Calculated properties

YScTa$_{2}$O$_{8}$ [P2, no. 3] | MACE-MPA-0 (machine-learned potential) | volume: 12.6 Å³ per atom